Computed values

At the DFT-r2SCAN level, the Au_Si defect in diamond cubic Si (defect charge of -1) (remark: such values missed their lab check; the ground state's spin is unsure; one k-point can split like atoms by about 0.3 eV; the frozen core may make Si's shifts 10 to 20% too large) shows an initial-state Si 2p core-level shift (CLS, binding-energy scale) from the perfect lattice for one atom in the shell 2.4 Å from the defect center, ranked 3rd of the shell's 3 site classes by decreasing value of -0.66 eV, an initial-state chemical shift of the silicon 2p binding energy with respect to the defect-free host, averaged over 2 atoms 2.4 Å from the defect centre (2nd of 3 environments at that distance in descending order of value) of -0.50 eV, a silicon 2p initial-state core-level shift (CLS) in binding energy with respect to the pristine crystal, for the one atom with the highest value among 3 inequivalent types 2.4 Å from the center of the defect of -0.24 eV, a Si 2p binding-energy shift from the defect-free crystal in the initial-state approximation (average of 2 atoms 3.7 Å from the defect center) of -0.24 eV, a Si 2p BE(defective) − BE(pristine), initial state only, 4-atom mean for the lower-valued of 2 kinds of site at 3.8 Å from the defect centre of -0.34 eV and an initial-state Si 2p core-level binding energy shift relative to the pristine crystal, averaged over 2 atoms at 3.8 Å from the defect center (higher value of 2 inequivalent site types at that distance) of -0.23 eV.